ion-pair process e⁻ + MgH(NiPr2)(g) → MgH⁻(g) + NiPr2⁺(g, rearranged) + e⁻ by PBE0-D3(BJ)//ωB97X-D3(BJ) (remark: not checked against measurements) → thermochemical threshold at 0 K 6.76 eV
gallium zinc oxide (amorphous, 2 Ga per 1 Zn), Ga atom (bonded to 4 O; 3.78 Å from the defect) at interstitial H (charge -1; as a hydroxyl; nearest metals Ga at 2.3 Å, Zn at 2.4 Å, Ga at 2.5 Å, Ga at 2.5 Å and Zn at 2.7 Å) by HSE06 on r2SCAN geometries (remark: such values missed their lab check; a learned potential made the glass; metals trap two of the electrons; includes a lasting rearrangement of the glass) → ⁷¹Ga QCC (C_Q) 17.5 MHz
diamond (C), substitutional silicon complexed with substitutional nitrogen (SiC–NC), charge 0, spin 1/2, about Cs symmetry, nucleus: C with 4 C at 1.53 to 1.55 Å, 2.35 Å from the atom with the most spin by HSE06 hybrid DFT → A(¹³C) principal value (smallest in magnitude) 23.9 MHz, principal ¹³C hyperfine coupling constant of intermediate magnitude 24.4 MHz, largest-magnitude principal value of the ¹³C hyperfine tensor 31.1 MHz, core-polarization contribution to the ¹³C isotropic hyperfine coupling constant -1.57 MHz
gallium zinc oxide (amorphous, 1 Ga per 1 Zn), Ga atom (bonded to 4 O; 3.48 Å from the defect) at an O vacancy holding two H (charge 0; as two H on metals; the missing O was bonded to 2 Ga and 1 Zn; nearest metals Ga at 1.7 Å, Ga at 2.0 Å, Zn at 2.4 Å, Zn at 3.0 Å and Zn at 3.3 Å) by LAK on r2SCAN geometries (remark: such values missed their lab check; a learned potential made the glass) → ⁷¹Ga QCC (C_Q) 16.3 MHz
gas-phase dissociative ionization e⁻ + Pt(CO)3(NMe3) → Pt(CO)3⁺ + NMe3 + 2 e⁻ by ωB97M-V//ωB97X-D3(BJ) (remark: not checked against measurements) → thermochemical threshold at 0 K 8.78 eV
diamond (Fd-3m structure) in which antimony substitutes for 0.781% of the carbon atoms (1.4×10²¹ impurities per cubic centimeter), regularly spaced neutral dopants, constrained to the pristine r2SCAN cell, no SO coupling by HSE06 on r2SCAN geometries (remark: this method missed its lab check; the mass is rough, as the band is strongly mixed) → electron Drude effective mass 0.421 m0, intraband plasma frequency 2.13 eV
monolayer MoTe2 with an adsorbed Sn_4 cluster, most stable three-dimensional or standing geometry by r2SCAN+rVV10 → shortest Sn-Sn distance in the cluster 2.83 Å, shortest bond length to surface Te 3.13 Å, qB(cluster) 0.17 e, Hirshfeld-partitioned net spin moment on the supported cluster 1.4 μ_B, adhesion energy from a single-point free-cluster reference at the supported geometry (positive if bound) 1.26 eV
the aqueous cleavage of the Si-N bond of Si(NHSiH3)(OH)2-NHSiH3 (a cluster model of silicon nitride) by HF with HCl, 3 further explicit waters, etchant at 1 mol/L, its parts already together, associative path by LC-ωPBE-D3(BJ)/SMD//B3LYP-D4 (remark: this method missed its lab check; the change with temperature is unreliable; ωB97M-V's Si-N barriers are far below those from measured etch rates) → log10 k (Eyring, per bond, k in s⁻¹, 80 °C, 1 M preassociated etchant) 7.6
atomic O adsorbed on Al/Ir-terminated IrAl(110) precovered with 11.7 Al per nm², 1.02 nm² cell by rev-vdW-DF2 (remark: this method missed its lab check on clean surfaces) → formation energy referenced to gas-phase H2O and H2 -2.08 eV, change in adsorption energy relative to the clean surface (positive = weaker binding) -1.71 eV
GaP, arsenic-on-gallium substitution (AsGa), charge -1, spin 1/2, about C3v symmetry, nucleus: P with 4 Ga at 2.36 to 2.37 Å, 3.68 Å from the atom with the most spin, mean of 3 alike by HSE06 hybrid DFT → net spin within the atom's Voronoi cell 0.005 electrons, integrated s spin density inside the atomic PAW sphere 0.001 electrons, l = 1 component of the spin population in the atom's PAW sphere 0.001 electrons
Cl on O's site in amorphous Ga2O3, mean over sites by HSE06 (relaxed in HSE06) (remark: a learned potential made the glass; not checked against measurements) → Fermi level, counted upwards from the conduction band minimum, at which the ion takes two electrons and parts into a neutral O vacancy and a distant ion (charge +1) -0.44 eV
h-BN (P63/mmc, no. 194), missing nitrogen atom complexed with a magnesium-on-boron substitution (VN–MgB), at the measured lattice, charge +1, spin 1/2, about Cs symmetry, nucleus: B with 3 N at 1.44 to 1.45 Å, 3.78 Å from the atom with the most spin, mean of 2 alike by PBEsol on HSE06 geometries → ¹¹B isotropic HFCC 3.61 MHz, dipolar hyperfine coupling T of ¹¹B (A∥ = a_iso + 2T) 0.83 MHz, ¹¹B nuclear quadrupole coupling eQV_zz/h 3.45 MHz, net spin within the atom's Voronoi cell 0.004 electrons